DFT results

formula, space group, case, theory, remark, result
"Al(CH3)2Cl* → Al(CH3)Cl* + CH3* on the (110) face of NiAl, Al/Ni-terminated, with 8.5 CO nm⁻² preadsorbed", -, periodic surface cell of 0.94 square nanometres, harmonic transition-state theory on rev-vdW-DF2, "this method missed its lab check on clean surfaces' barriers; the barrier may be too high, as the path starts above the reactants' lowest state; may be too fast, as any rise to the separated fragments isn't counted", log₁₀ of the forward rate constant kf (s⁻¹) at 200 °C 4.4; log₁₀ of the forward rate constant kf (s⁻¹) at 300 °C 5.8; log₁₀ of the forward rate constant kf (s⁻¹) at 400 °C 6.7
interstitial O at the asymmetric 104° grain boundary (2 -3 5)/(-1 0 -1) in MnP-type NiSi, -, "site ranked 2 of 156 from the most stable by a learned potential, 0.79 solute atoms per nm²", DFT-PBEsol, not checked against measurements; may depend on the cell's size, segregation energy (segregated site minus most favorable site in bulk NiSi) -2.45 eV
amorphous In-Ga oxide (In:Ga = 1:2), -, "O atom (neighbours Ga at 1.80 Å (which has 4 O), In at 2.09 Å (5 O), In at 2.17 Å (6 O); 2.52 Å from the defect) at an O vacancy holding one H (charge -1; as H on metal; the missing O was bonded to 1 In and 3 Ga; nearest metals Ga at 1.4 Å, Ga at 2.0 Å, Ga at 2.3 Å, In at 3.1 Å and Ga at 3.3 Å)", HSE06 ΔSCF on r2SCAN geometries, "not checked against measurements; a learned potential made the glass; metals trap two of the electrons, and in HSE06 such forms are almost never as stable as charge +1; without the cell's charged background, about 0.2 eV higher per unit of positive charge", XPS chemical shift ΔEb of the O 1s level relative to its mean in the defect-free film -0.99 eV
*CH3OH → *CH2OH + *H on Mo(110) predosed with oxygen to 8.0 atoms nm⁻², -, periodic surface cell of 1.12 square nanometres, optB88-vdW//rev-vdW-DF2, the same calculation in rev-vdW-DF2 missed its lab check on clean surfaces' barriers; any barrier to entering the layer is left out, "Ea,app (from the gas-phase reactant) 0.27 eV"
4H-SiC, P63mc, "Ag on Si's site, 4H polytype, charge -1, spin 1, on the hexagonal site of Si, about C3v symmetry, nucleus: Si with 4 C at 1.83 to 1.89 Å, 1.83 Å from the atom with the most spin, mean of 3 alike", DFT-HSE06, the isotropic part lacks core polarization, ²⁹Si a_iso 10.0 MHz; silicon-29 dipolar hyperfine coupling constant (A∥ − A_iso)/2 0.19 MHz
aluminum nitride (AlN), -, "(v_N + Mg_Al) complex, charge +1, spin 1/2, about Cs symmetry, nucleus: Al with 3 N at 1.82 to 1.83 Å, 3.6 Å from the atom with the most spin", PBEsol on HSE06 geometries, -, ²⁷Al nuclear quadrupole coupling constant (NQCC) 27.0 MHz; site spin magnetisation (Voronoi-cell integration) 0.097 electrons
"the aqueous conversion of [Sr(C5H7O2)(OH)(H2O)5] (distorted dodecahedral, singlet, ligand bound by 2 carbonyl O) to [Sr(C5H7O2)(OH)(H2O)7] (capped square antiprismatic, singlet, ligand bound by 1 carbonyl O)", -, "balanced by liquid water; ligand, in any protonation state: acetylacetonate", ωB97M-V/SMD//B3LYP-D4 with no outer waters, not checked against measurements, ΔG° at 25 °C 21.2 kJ mol⁻¹
α-cristobalite SiO2(101) with 4.9 single silanols per nm², -, "band of the O-H stretch of hydrogen-bonded OH bonded to Si (one mode per cell) at the reacting site after the step O-HfCl3* + H2S → O-HfCl2(SH)* + HCl (earlier: HfCl4 binds at O-H and loses Cl as HCl), 1.6 nm² cell", rev-vdW-DF2, not checked against measurements; the product may have lower forms, infrared intensity per cell for polarization perpendicular to the surface 230 km/mol